- β-Ga2O3(010) hydroxylated to 5.8 terminal OH and 5.8 bridging OH per nm², etch step *Ga + *OH + HI(g) → *Ga-I + H2O(g) (HI turning OH into H2O), 1.37 nm² surface cell: rev-vdW-DF2//r²SCAN+rVV10 (remark: not checked against measurements) adsorption energy of the pre-reaction complex (negative if exothermic) -0.36 eV, ΔE_rxn with reactants and products at infinite separation -0.07 eV, net energy change from separated reactants to separated products at the best site located -0.67 eV, reaction energy ΔE_r (free reactants to adsorbed products, desorption excluded) -1.30 eV
- wurtzite aluminium nitride (P6_3mc), (Li_Al–Ge_Al) defect complex, q = 0, S = 1/2, approximate Cs symmetry: PBEsol on HSE06 geometries total aluminum spin population 0.02 electrons, total germanium spin population 0.00 electrons, total lithium spin population 0.02 electrons, total nitrogen spin population 0.96 electrons
- P42/nmc tetragonal ZrO2 containing 6.25% magnesium and 6.25% molybdenum on the metal sites, zero external stress, random alloy modelled by one Zr28Mg2Mo2O64 SQS: HSE06 on r²SCAN+rVV10 geometries (remark: not checked against measurements) highest occupied electronic level measured from that of the polar Pca2_1 structure, with energies lined up at the anions -0.13 eV, CBO with respect to the polar Pca21 phase, aligned at the anions 0.18 eV
- monoclinic hafnium(IV) oxide (P2_1/c), (V_O–Y_Hf) defect complex, 3-fold Hf-coordinated O site, mean distance 2.08 Å, total magnetic moment 0 μB for q = -1 and 1 μB for q = -2: HISS (remark: the pair isn't bound at some charges; such values missed their lab check) reorganisation energy λ for q = -1, starting at the q = -2 equilibrium geometry 0.88 eV, S (q = -1, from the q = -2 geometry) 21, effective phonon energy ħΩ in charge state -1, along the -1/-2 configuration coordinate 34 meV, effective phonon energy ħΩ in charge state -2, along the -1/-2 configuration coordinate 33 meV
- amorphous In-Ga-Zn-O (In:Ga:Zn = 2:1:1), H atom (neighbours In at 1.87 Å (which has 5 O), In at 2.06 Å (4 O); nearest O at 2.58 and 2.61 Å) at an O vacancy holding one H (charge -1; as H on metal; the missing O was bonded to 3 In and 1 Zn; nearest metals In at 1.8 Å, In at 2.1 Å, Zn at 2.2 Å, In at 2.3 Å and Ga at 3.2 Å): LAK on r²SCAN geometries (remark: such values missed their lab check, which had only other elements; a learned potential made the glass; it may ionize in a larger cell; metals trap two of the electrons, and in HSE06 such forms are almost never as stable as charge +1) quadrupolar coupling C_Q(²H) 0.039 MHz, η_Q 0.47
- bare Cu(100) surface, N atom (in C2H6N; bonded to 2 C, and to 2 Cu of the surface) of reacted Sn(NMe2)4 (split into C6H18N3Sn (on Cu) and C2H6N (on Cu)), adsorbed at an areal density of 0.99/nm²: RPBE ΔSCF on r²SCAN+rVV10 geometries (remark: its lab check passed, but had no case like this; other products may be lower) BE(N 1s) relative to the Fermi edge with single-line experimental calibration 397.74 eV
- gas-phase abstraction Sc(MeCp)3 + CH3 → Sc(cyclo[C(CH2)CHCHCHCH])(MeCp)2 + CH4: ωB97X-D3(BJ) molar reaction entropy Δ_rS at T = 298 K and p = 1 bar -7.9 J/(mol K), ΣZPE(products) − ΣZPE(reactants) 5.9 kJ/mol
- gaseous GaI, name: gallium monoiodide: G0W0@ωB97X-D3(BJ)//ωB97X-D3(BJ) (remark: not checked against measurements) binding energy of occupied level 2, counted from the highest, with levels of like energy grouped 9.7 eV, binding energy of occupied level 3, counted from the highest, with levels of like energy grouped 13.3 eV, binding energy of occupied level 4, counted from the highest, with levels of like energy grouped 20.5 eV, binding energy of occupied level 5, counted from the highest, with levels of like energy grouped 27.0 eV
- SiH3CH3 on Si-terminated MnP-type RhSi(011) (cell axes b < a < c) pre-covered with 12.6 Si/nm², surface cell area 1.58 nm²: rev-vdW-DF2 (remark: this method missed its lab check on clean surfaces; the search may have missed a lower arrangement of the layer; it binds differently on the clean surface) change in E_ads with respect to the pristine surface (positive = less strongly bound) 0.15 eV
- monoclinic (P21/c) Hf0.5Zr0.5O2 with Er on 6.25% of the cation sites and compensating vacancies on 1.56% of the O sites, clamped to the polar phase's (001) plane at -2% biaxial strain, in its own lowest orientation, one quasi-random Hf15Zr15Er2O63 cell: r²SCAN+rVV10 (remark: not checked against measurements) total energy relative to the ferroelectric orthorhombic (Pca2_1) film -14.5 meV per formula unit
- reaction MoO2(acac)2* → MoO(acac)2* + O* on Mo(110) precovered with 9.1 O per nm², 1.75 nm² cell, acac: acetylacetonate: harmonic transition-state theory on optB88-vdW//rev-vdW-DF2 (remark: the same calculation in rev-vdW-DF2 missed its lab check on clean surfaces' barriers; the saddle is mainly another motion than the bond's breaking; may be too fast, as any rise to the separated fragments isn't counted) log₁₀ of the forward rate constant k_f (s⁻¹) at 200 °C 8.7, log₁₀ of the forward rate constant k_f (s⁻¹) at 300 °C 9.5, log₁₀ of the forward rate constant k_f (s⁻¹) at 400 °C 10.0, log10 γ (reaction probability per gas-phase collision with the surface, no blocking by the layer, 300 °C) 0.0
- amorphous W60Si15N25, melt-quenched, atoms at rest: PBEsol + Kubo-Greenwood (remark: the same calculation in r2SCAN missed its lab check on glasses; quenched so fast that a real film may be bonded otherwise; a learned potential made the glass) residual resistivity ρ_0 183 μΩ·cm
- short-circuited RuO2(101)/AlN(0001)/RuO2(101) capacitor with a wurtzite film and O-terminated electrodes, 8 cation planes thick, rutile RuO2 strained to fit the film, single domain, polarized from bottom to top, with one N moved from the film's outermost layer into the electrode at the top interface, one per 50 Å², neutral cell, planes counted from the interface that the polarization points away from: r²SCAN+rVV10 (remark: not checked against measurements; an electrode reconstructed) DOS(E_F) of cation plane 7 0.0041 per eV per cation, DOS(E_F) of cation plane 8 0.017 per eV per cation
- ZrSSe (S-Zr-Se from the top) on PtSe2 halfway between AbC AbC and AbC BcA stacking, atomic planes listed from the bottom, A/B/C for anions, layers strained to share one in-plane unit cell: DFT-LDA (remark: not checked against measurements; rough, as the gap is nearly or fully closed) energy difference ΔE from the AbC AbC configuration 53.65 meV per unit cell, interlayer gap Δz between the interfacial atomic planes 2.955 angstrom, potential step (top vacuum minus bottom vacuum) -28.9 mV
- an O vacancy near the interface of orthorhombic Hf0.5Zr0.5O2(100) on amorphous Al2O3, 0.8 Å into the orthorhombic Hf0.5Zr0.5O2 from interface 1, total charge +1, reaction: H in the O vacancy → the vacancy + H on a nearby anion: hybrid DFT (HSE06) (remark: one path at one site in one model; a higher saddle may be missing; not checked against measurements) E_a (forward) 3.71 eV
- 4H-SiC (P63mc), B on Si's site next to Mg on Si's site, 4H polytype, charge -1, C1 symmetry, local vibrational mode: the highest of 3, mostly of atoms other than the defect's B, in a phonon gap: DFT (r2SCAN) (remark: the ground state's spin is unsure) fraction of the mode's kinetic energy on a C atom 1.76 Å from the defect's B atom (larger fraction of 2 such atoms) 0.38, fraction of the mode's kinetic energy on a C atom 1.76 Å from the defect's B atom (smaller fraction of 2 such atoms) 0.16, proportion of the vibrational mode's kinetic energy localised on the boron of the defect 0.09, mode KE fraction on one C (1.78 Å from defect B) 0.04
- V_O defect in the vicinity of the interface between a-Al2O3 and the (11-20) surface of ZnO, 5.6 Å into the ZnO from interface 2, at a site bonded to 4 Zn, Fermi level at the VBM of ZnO, against O2 molecules: DFT (r2SCAN) (remark: one site in one model; not checked against measurements) defect formation energy in charge state +2 2.73 eV, defect formation energy in charge state +1 3.69 eV, defect formation energy in charge state 0 4.08 eV
- zirconium disilicide (ZrSi2) (Cmcm), Pt diffusion by exchange with a vacancy, substitutional on the Zr site, bound to V_Zr, lattice parameters c < a < b: PBEsol on r²SCAN geometries (remark: not checked against measurements; a lower resting form in this method isn't counted; activation energies built on it missed their lab check) diffusion barrier along [100] 3.47 eV, upper bound on E_m for in-plane migration in (010) 3.87 eV, upper bound on the migration barrier for three-dimensional diffusion 4.89 eV, maximum saddle-point energy of the dopant-moving jumps, with the lowest dopant–vacancy pair as zero 3.47 eV
- thermal ALD of ScSi on Sc/Si-terminated ScSi(010) (axes c < a < b) from Sc(MeCp)3, then Si2H6, doses: 10 Pa for 2 s then 100 Pa for 10 s, with 5 s purges: a mean-field microkinetic model on optB88-vdW//rev-vdW-DF2 (worse than guessing on published processes) (remark: this model missed its lab check; the model has no silicide that is richer in Si; growth from the precursor alone may be false; the precursor already loosens a ligand as it lands; the model has no sink for the precursor's carbon, so any that stays limits growth; no growth of ScSi; that may be false, as this functional puts deposition too far uphill) net Sc loading per cycle at T = 100 °C 0.00 atoms/nm²
- a Ge dangling bond (backed by three Ge) near the interface of GeO2 on Ge(110), 0.9 Å into the Ge from interface 1, total charge 0, reaction: Ge• + H2 → Ge-H + H: r²SCAN + transition-state theory with a kT/h prefactor (remark: one path at one site in one model; the released atom ends up bonded, not free; may include a change elsewhere in the stack; not checked against measurements) log10(k_f/s⁻¹) with zero-point energy correction at 125 °C 4.2, log10(k_f/s⁻¹) with zero-point energy correction at 400 °C 8.0, log10 of the ZPE-corrected reverse rate constant in s⁻¹ at 125 °C 6.1, log10 of the ZPE-corrected reverse rate constant in s⁻¹ at 400 °C 9.1
- single Cl atom inserted into amorphous W36Si14N50, in one cell, at the most stable site, with nearby atoms W 2.54, W 2.75, N 2.77, N 2.85, W 3.18 Å away, without zero-point energy: DFT (r2SCAN) (remark: not checked against measurements; a site's energy may be too low, if the glass itself settled; a learned potential made the glass) energy change per atom on dissolving from Cl2 gas into the most stable site -1.64 eV
- H interstitial in amorphous In-Ga-Sn-O (In:Ga:Sn = 4:1:1): hybrid DFT (HSE06) (remark: a learned potential made the glass; not checked against measurements; some of its traps are shallow in r2SCAN, and may ionise in a larger cell) standard deviation σ across sites of the energy of H bound as O–H beside two trapped electrons with respect to hydridic H, both at charge -1 0.48 eV
- gas-phase reaction RhCl3 + H2O2 → Rh(OOH)Cl2 + HCl: PBE0-D3(BJ)//ωB97X-D3(BJ) (remark: the same calculation in ωB97M-V missed its lab check on activation energies; the saddle lies below the separated products; a ground state's spin is unsure) activation enthalpy at 298 K relative to the separated reactants on the singlet surface -40.5 kJ/mol
- reaction Ru(C6H6)(chd)* → Ru(cyclo[CH2CHCHCHCHCH])(C6H6)* + H* on Al-terminated RuAl(100) precovered with 22.3 Ru per nm², 1.61 nm² cell, chd: 1,3-cyclohexadiene: r²SCAN+rVV10//rev-vdW-DF2 (remark: the same calculation in rev-vdW-DF2 missed its lab check on clean surfaces' barriers; the barrier may be far too high, as the path may not begin at the reactant's lowest pose; the saddle has no imaginary mode on a rigid slab; the program warned about an electronic state; the search may have missed a lower arrangement of the layer; DFT didn't follow the whole path) transition-state level on the energy profile, with the gas-phase reactant as zero -5.55 eV